The etch step *TiF2 + *F → TiF3(g) (the Ti is an adatom, and takes F from the terrace) on Ti(0001) with a terrace F density of 0.8 per nm² (lateral cell area of 1.19 nm²) was studied in rev-vdW-DF2//r2SCAN+rVV10 (remark: not checked against measurements; its electronic state is in doubt; r2SCAN+rVV10's magnetism here may be an artefact; the open-shell product is less sure), where its overall barrier including desorption (largest rise from any state to a later one) equals 4.32 eV.
Within RPBE//r2SCAN+rVV10, the ligand transfer Cl* + Zn(C2H5)2 → C2H5* + ZnCl(C2H5), which hands C2H5 to a top Hf atom (originally bonded to 4 O and 3 Cl) on Cl-covered monoclinic HfO2(-111), 9.2 Cl atoms/nm² (lateral cell area of 1.31 nm²) (remark: r2SCAN+rVV10 missed its lab check on barriers; a lower path may exist; includes the strain of a crowded layer; the product has a lower form; the products lie above the transition state; the saddle covers only part of the step) is found to have an overall barrier including desorption (largest rise from any state to a later one) of 1.88 eV.
The etch step *ReF5 + *F → ReF6(g) (the Re is an adatom, and takes F from the terrace) on Re(0001) with a terrace F density of 8.6 per nm² (lateral cell area of 1.05 nm²) was studied in RPBE//r2SCAN+rVV10 (remark: not checked against measurements; the open-shell product is less sure), where its overall barrier including desorption (largest rise from any state to a later one) equals 1.38 eV.
The reaction O-H* + Zr(NEtMe)4 → O-Zr(NEtMe)3* + HNEtMe (first ligand exchange) on hydroxyl-terminated α-Al2O3(0001), 15.3 bridging OH per nm² (1.37 nm² slab cell) was studied in r2SCAN+rVV10 (remark: this method missed its lab check on barriers; includes a rearrangement after desorption), where its overall energy barrier including desorption (largest rise from any state to a later one) equals 0.46 eV.
outward O diffusion at Ru(0001) (O_sub → O_ads at 1.7 atoms nm⁻², minimum-energy sites, subsurface site taken within the first 2.15 Å) was studied in rev-vdW-DF2, where its zero-point-exclusive overall barrier height equals 0.46 eV, its zero-point energy correction to the barrier equals -0.04 eV and its pre-exponential factor at 300 °C equals 1e+13 s⁻¹.
Within RPBE//r2SCAN+rVV10, the etch step (*Ge)2(*GeH)GeH + F(g) → (*Ge)2(*GeH)Ge• + HF(g) (F• taking H) on (100) germanium with a 2×1 dimer reconstruction and every dimer atom singly H-terminated (periodic slab with a lateral area of 1.28 nm²) (remark: r2SCAN+rVV10 missed its lab check on barriers; a lower path may exist; no saddle was found; semilocal DFT tends to lower or remove radicals' barriers) is found to have an overall energy barrier (largest increase from any state to a subsequent one, including desorption) of 0.00 eV.
The reaction SiH4(g) + Cl* → H* + SiH3Cl(g) (exchange with a surface group; the two bonds swap partners) at a surface Si atom on Cl-terminated Si(001)-(2×1) (2.36 nm² slab cell) was studied in HSE06-D3(BJ)//r2SCAN+rVV10 (remark: not checked against measurements; includes a rearrangement after desorption), where its overall energy barrier including desorption (largest rise from any state to a later one) equals 1.53 eV.
outward diffusion of O at the ferromagnetic Co(0001) surface (2.1 O atoms/nm², from its most stable site 2.15 to 4.3 Å deep to that up to 2.15 Å deep) was studied in rev-vdW-DF2, where its zero-point-exclusive overall barrier height equals 1.71 eV, its zero-point energy correction to the barrier equals 0 eV and its pre-exponential factor at 300 °C equals 6.1e+12 s⁻¹.
outward diffusion of C at the Pd(111) surface (1.7 C atoms/nm², from its most stable site up to 2.15 Å deep to that on the surface) was studied in rev-vdW-DF2, where its zero-point-exclusive overall barrier height equals 0.96 eV, its zero-point energy correction to the barrier equals 0 eV and its pre-exponential factor at 300 °C equals 5.9e+12 s⁻¹.
The reaction N-SiH2(NEt2)* + H → N-SiH2(NEtCHMe)* + H2 (hydrogen abstraction by a radical; following N-H* + SiH2(NEt2)2 → N-SiH2(NEt2)* + HNEt2; the grafted Si is bonded to one NH of the surface) on β-Si3N4(0001) with 6.0 NH2 and 6.0 NH per nm² (1.50 nm² cell) was studied in ωB97M-V//r2SCAN+rVV10 with a CCSD(T) cluster correction (remark: not checked against measurements; no saddle was found), where its overall energy barrier including desorption (largest rise from any state to a later one) equals 0.20 eV.
inward hopping of N at the Rh (111) facet (N_ads → N_sub for the weakest-bound of 3 adatoms per cell (5.3 atoms nm⁻²), minimum-energy sites, subsurface site taken within the first 2.15 Å, coadsorbates staying on the surface) was studied in r2SCAN+rVV10 on rescaled rev-vdW-DF2 geometries (remark: not checked against measurements; the slab may have a lower magnetic state), where its zero-point-exclusive overall barrier height equals 1.99 eV.
C out-diffusion at the Al/Ni-terminated NiAl(110) surface (1.4 × 10¹⁴ C atoms/cm², migration from the most favorable site 2.15–4.3 Å deep to the most favorable one no deeper than 2.15 Å) was studied in rev-vdW-DF2 (remark: not checked against measurements; a whole plane shifted sideways, so it may depend on the slab's size), where its zero-point-exclusive overall barrier height equals 0.10 eV, its zero-point energy correction to the barrier equals -0.04 eV and its pre-exponential factor at 300 °C equals 8.7e+12 s⁻¹.
The reaction O-H* + Hf(OEt)4 → O-Hf(OEt)3* + EtOH (first ligand exchange) on α-cristobalite SiO2(101) surface with a single-silanol density of 4.9 nm⁻² (1.63 nm² slab cell) was studied in ωB97M-V//r2SCAN+rVV10 (remark: r2SCAN+rVV10 missed its lab check on barriers; no saddle was found; the barrier from the intact adsorbed state is unknown), where its overall energy barrier including desorption (largest rise from any state to a later one) equals 1.02 eV.
Within RPBE//r2SCAN+rVV10, the etch step *Zr + *OH + HBr(g) → *Zr-Br + H2O(g) (HBr turning OH into H2O) on hydroxylated monoclinic ZrO2(-111), with 2.3 terminal OH, 2.3 bridging OH and 2.3 H2O per nm² (periodic slab with a lateral area of 1.33 nm²) (remark: not checked against measurements; no saddle was found) is found to have an overall energy barrier (largest increase from any state to a subsequent one, including desorption) of 0.40 eV.
H out-diffusion at the Ni/Si-terminated NiSi(111) surface (axes b < a < c, the most weakly bound atom of an adsorbed layer of 10.4 H atoms/nm² (8 per cell), with the others left on the surface, from its most stable site up to 2.15 Å deep to that on the surface) was studied in r2SCAN+rVV10 on rescaled rev-vdW-DF2 geometries (remark: not checked against measurements), where its zero-point-exclusive overall barrier height equals 0.10 eV.
inward diffusion of C at the Si-terminated PtSi(011) surface (axes b < a < c, 1.3 C atoms/nm², from its most stable site on the surface to that up to 2.37 Å deep) was studied in r2SCAN+rVV10 on rescaled rev-vdW-DF2 geometries (remark: not checked against measurements; the saddle leads to a state with a displaced host atom), where its zero-point-exclusive overall barrier height equals 1.44 eV.
Within HSE06-D3(BJ)//r2SCAN+rVV10 with a ωB97M-V cluster correction, the reaction SiH3(g) + H* → SiH4(g) (abstraction by a radical) at a surface Ge atom next to Si on H-terminated Si(001)-(2×1) (2.36 nm² slab cell) (remark: r2SCAN+rVV10 missed its lab check on barriers; no saddle was found) is found to have an overall energy barrier including desorption (largest rise from any state to a later one) of 0.30 eV.
Within rev-vdW-DF2, O diffusion toward the bulk at the Si-terminated CoSi2(111) surface (starting at the energetically preferred surface site and ending at the preferred site in the first 2.58 Å below the surface, 2.0 O atoms/nm²) (remark: not checked against measurements; the thin clean slab is slightly more stable with its upper planes slid) is found to have a zero-point-exclusive overall barrier height of 1.96 eV, a zero-point energy correction to the barrier of -0.01 eV and a pre-exponential factor at 300 °C of 4.3e+12 s⁻¹.
Within BEEF-vdW on rescaled rev-vdW-DF2 geometries, outward diffusion of C at the Al/Co-terminated CoAl(110) surface (1.5 C atoms/nm², from its most stable site 2.15 to 4.3 Å deep to that up to 2.15 Å deep) (remark: not checked against measurements; a whole plane shifted sideways, so it may depend on the slab's size) is found to have a zero-point-exclusive overall barrier height of 0.70 eV.
Within rev-vdW-DF2, inward hopping of N at the Ir (111) facet (N coverage 10.3 nm⁻² (6 per cell), least strongly bound atom, lowest-energy subsurface site at depth ≤ 2.15 Å → lowest-energy site at depth 2.15–4.3 Å, others stay on the surface) (remark: not checked against measurements) is found to have a zero-point-exclusive overall barrier height of 2.21 eV, a zero-point energy correction to the barrier of -0.04 eV and a pre-exponential factor at 300 °C of 9.8e+12 s⁻¹.
Within RPBE on rescaled rev-vdW-DF2 geometries, inward diffusion of H at the Al(111) surface (2.0 H atoms/nm², from its most stable site up to 2.15 Å deep to that 2.15 to 4.3 Å deep) is found to have a zero-point-exclusive overall barrier height of 0.25 eV.
Within rev-vdW-DF2//r2SCAN+rVV10, the etch step *CuF + *F → CuF2(g) (the Cu is an adatom, and takes F from the terrace) on Cu(100) with 1.0 F per nm² on its terrace (1.01 nm² cell) (remark: not checked against measurements; a higher saddle may lie on the way; its electronic state is in doubt; the open-shell product is less sure) is found to have an overall barrier including desorption (largest rise from any state to a later one) of 3.01 eV.
Within RPBE//r2SCAN+rVV10, the etch step *Nb + *F → NbF(g) (the Nb is an adatom, and takes F from the terrace) on Nb(110) with 0.8 F per nm² on its terrace (1.23 nm² cell) (remark: not checked against measurements; a higher saddle may lie on the way; the open-shell product is less sure) is found to have an overall barrier including desorption (largest rise from any state to a later one) of 4.41 eV.
Within BEEF-vdW on rescaled rev-vdW-DF2 geometries, outward diffusion of N at the Al-terminated θ-CuAl2(001) surface (1.4 N atoms/nm², from its most stable site 2.15 to 5 Å deep to that up to 2.15 Å deep) (remark: not checked against measurements) is found to have a zero-point-exclusive overall barrier height of 1.15 eV.